First-principles data

## C8H14CuO12 (space group P2_1)
r²SCAN+rVV10 results
energy above hull (E_hull): 110 meV/atom
cohesion energy: 4.62 eV/atom
theoretical density: 2.03 g/cm³

## MnRuIr4 (space group Pmmm)
r²SCAN results
Drude plasma frequency: 4.79 eV
√⟨v_F²⟩: 3.65 ×10⁵ m/s
figure of merit ρ_0λ: 8.69 ×10⁻¹⁶ Ω m²
lowest plasma frequency ω_p: 4.07 eV
largest principal value of ω_p: 5.79 eV
ρλ product along the best axis: 6.11 ×10⁻¹⁶ Ω m²